First-principles data

At the RPBE at r²SCAN's lattice level, the (Li_{Ga} + Sc_{Ga}) complex in wurtzite GaN (P6_3mc) (charge -2, Cs symmetry) shows a ⟨d(Li–N)⟩ over 4 N neighbors of the defect Li of 1.997 Å.